Calculated properties

We ran r2SCAN meta-GGA on Ti$_{2}$Tl in I4/mmm and found that its calculated density is 8.913 g cm⁻³, its nearest-neighbor distance averaged over all atoms is 2.854 Å, its a is 3.384 Å, its lattice parameter c is 9.767 Å and its average distance from the Ti site to its 9 nearest neighbors is 2.909 Å. When ZrPtNiCu in Pmmm is calculated with r2SCAN meta-GGA, the calculated density is 11.61 g cm⁻³, the nearest-neighbor distance averaged over all atoms is 2.686 Å, the a is 3.795 Å, the b-axis length is 3.803 Å, the lattice parameter c is 4.048 Å and the average distance from the Zr site to its 12 nearest neighbors is 2.746 Å.